formula	space group	system	functional	remark	result
orthorhombic MgO4SiV	No. 74	temperature: 300	Boltzmann equation in r²SCAN+U	-	mean fractional linewidth ⟨Γ/ω⟩ at room temperature from the r2SCAN+U phonon Boltzmann equation 0.80 %; wave-like tunneling fraction of the lattice thermal conductivity at room temperature from the Boltzmann transport equation with r2SCAN+U 2.00 %
Ni2In2GaSnO8	Cm	-	DFT (r2SCAN)	-	ΔEf -1.56 eV atom⁻¹
AgGaGe2AsP3	P1	temperature: 300, grain: 50	hybrid DFT (HSE06)	-	largest eigenvalue of the κl tensor at room temperature (HSE06 + BTE) 16.47 W/(m·K); orientation-averaged phonon thermal conductivity at room temperature excluding phonon-isotope scattering (BTE with the HSE06 hybrid functional) 15.23 W/(m·K); relative weight of the four-phonon channel in the scattering of phonons that carry heat, from HSE06-based Boltzmann transport at room temperature 8.9 %; mean free path above which phonons carry half of the heat at room temperature (Boltzmann transport, HSE06) 306.5 nm; a-axis lattice thermal conductivity at room temperature (BTE, HSE06) 15.18 W/(m·K); κ_lat along the b axis at room temperature from the phonon Boltzmann equation in HSE06 16.30 W/(m·K)
monoclinic NiO7Si2Sn	No. 5	temperature: 300	Boltzmann equation in PET-OMat, on a structure that the potential relaxed and DFT didn't	-	average lattice thermal conductivity at room temperature from the Boltzmann transport equation with a machine-learned potential 4.17 W/(m·K); phonon thermal conductivity in the direction of highest conductivity at room temperature from Boltzmann transport calculations with an ML potential 5.00 W/(m·K); smallest eigenvalue of κ_lat (ML potential, phonon BTE, T = 300 K) 3.38 W/(m·K); lattice thermal conductivity anisotropy ratio κ_max/κ_min at room temperature (BTE, machine-learned potential) 1.48; κL,avg (300 K, isotopically pure, BTE, MLIP) 4.20 W/(m·K); avg. phonon linewidth/frequency (300 K, BTE, ML potential) 2.60 %
orthorhombic MgN3Zr2	No. 62	-	DFT (r2SCAN)	-	net spin moment 0.00 Bohr magnetons per atom
rhombohedral K3S3SbSe	No. 161	-	r²SCAN, of the electrons alone, at long wavelengths	-	optical birefringence 0.085; refr. index 1.966
hexagonal F4KNd	No. 174	-	DFT (r2SCAN)	4f moments left out	net spin moment 0.00 Bohr magnetons per atom
tetragonal Bi2Hf4NbPt	No. 140	-	DFT (r2SCAN)	the magnetic order is undecided	maximum on-site magnetic moment 0.10 μB; saturation magnetization 0.05 T; absolute DOS spin polarization at EF 11 %; FM stabilisation energy against the most favourable competing order 2 meV per magnetic atom
cubic Ag4CdSn	No. 216	-	DFT (r2SCAN)	-	ΔEf 0.09 eV atom⁻¹
monoclinic Ag3B5O9	No. 5	-	hybrid DFT (HSE06)	-	theoretical electronic band gap 3.79 eV
cubic Ac2Nb2O7	No. 227	-	DFT (r2SCAN)	-	volume per atom 14.6 Å³/atom
orthorhombic GaLaO	No. 63	-	DFT (r2SCAN)	-	net spin moment 0.00 Bohr magnetons per atom
body-centered cubic Ta	-	-	Eliashberg theory (on r²SCAN's linear response, with PBEsol's spin-orbit correction)	-	clean-limit coherence length (r2SCAN, with any SOC correction) 46 nm; product λ⟨ω²⟩ of EPC constant and mean square phonon frequency in r2SCAN, with any SOC correction 187 meV²; ω_log 12.1 meV
ZnGa4Se5	P-3m1	gap: HSE06, wavelength: 589, thickness: 500	r²SCAN with spin-orbit coupling, by independent particles and with the shift to HSE06's gap	rough	linear absorption coefficient at a wavelength of 589 nm including spin-orbit effects 0.87 per μm
HoCr6Ge4	C2	-	DFT (r2SCAN)	4f moments left out; the magnetic order is undecided	net spin moment 0.00 Bohr magnetons per atom
tetragonal Hf4Mo2NOZr2(211) surface	No. 139	-	DFT (r2SCAN)	-	surface energy γ 2.32 J m⁻²